SrSnO2 (P21/c) / SevenNet-l3i5+D3(BJ) (machine-learned potential) / GH: 27.20 GPa / Young's modulus (Voigt–Reuss–Hill average): 69.25 GPa / max. Γ phonon freq. (computed cell): 419.7 cm⁻¹ / VRH Poisson's ratio: 0.273 / longitudinal sound velocity vl (polycrystalline): 3.883 km/s / polycrystalline shear wave velocity: 2.170 km/s
LiAgO (#139) / PBE / GH: 23.56 GPa / Young's modulus (Voigt–Reuss–Hill average): 62.98 GPa / elastic modulus C11: 103.5 GPa / elastic modulus C12: 68.50 GPa / elastic modulus C13: 39.45 GPa / elastic modulus C33: 87.54 GPa